Simulation summary

VAuO3 (Pnna)
functional: r²SCAN+U
net moment: 0.00 μB per atom